Calculated properties

RPBE run on Cu2Al3 (P-3m1), interstitial N (remark: not checked against measurements) finished: formation energy above that of the most favorable N site, at the Cu-rich extreme where the formation energy of a native defect falls to zero = 0.62 eV, formation energy above that of the most favorable N site, at the Al-rich extreme where the formation energy of a native defect falls to zero = 0.94 eV, ΔEf relative to the most stable N site (midpoint chemical potentials) = 0.78 eV
r2SCAN meta-GGA run on Al2Y (Fd-3m), interstitial N atom (remark: not checked against measurements) finished: formation energy above that of the most favorable N site, at the Al-rich extreme where the formation energy of a native defect falls to zero = 0.00 eV, formation energy above that of the most favorable N site, at the Y-rich extreme where the formation energy of a native defect falls to zero = 0.00 eV, ΔEf relative to the most stable N site (midpoint chemical potentials) = 0.00 eV
RPBE run on HfSi (Pnma), interstitial N atom (remark: not checked against measurements) finished: formation energy above that of the most favorable N site, at the Hf-rich extreme where the formation energy of a native defect falls to zero = 2.19 eV, formation energy above that of the most favorable N site, at the Si-rich extreme where the formation energy of a native defect falls to zero = 0.01 eV, ΔEf relative to the most stable N site (midpoint chemical potentials) = 0.50 eV
DFT (PBEsol) run on Ru2Al3 (I4/mmm), interstitial N atom (remark: not checked against measurements) finished: formation energy above that of the most favorable N site, at the Ru-rich extreme where the formation energy of a native defect falls to zero = 0.00 eV, formation energy above that of the most favorable N site, at the Al-rich extreme where the formation energy of a native defect falls to zero = 0.00 eV, ΔEf relative to the most stable N site (midpoint chemical potentials) = 0.00 eV